Simulation summary

r2SCAN+rVV10 run on antipolar Pbca HfO2 (201) slab in vacuum (12 cation layers), orientation given in the axes of a 10.0 × 5.2 × 5.0 Å cell, both faces clean (remark: not checked against measurements; the k-mesh can miss a band edge) finished: electron affinity from the bulk CBM, averaged over both surfaces = 1.53 eV
one-shot HSE06 on r2SCAN+rVV10 orbitals and geometries run on unsupported (010) nanosheet comprising 6 cationic layers of m-Hf0.5Zr0.5O2 (P21/c), Hf/Zr alternating plane by plane, after adsorption of 2 HCl per side per 27 Å² cell (remark: not checked against measurements; sensitive to the arrangement of H; the k-mesh can miss a band edge) finished: electron affinity from the bulk CBM, averaged over both surfaces = 3.76 eV
r2SCAN+rVV10 run on unsupported (100) nanosheet comprising 6 cationic layers of orthorhombic Pca21-ZrO2, polar axis [001], Cl-substituted surfaces, 1 O per 26 Å² on each face exchanged for 2 Cl apiece (remark: not checked against measurements; the k-mesh can miss a band edge) finished: electron affinity from the bulk CBM, averaged over both surfaces = 4.16 eV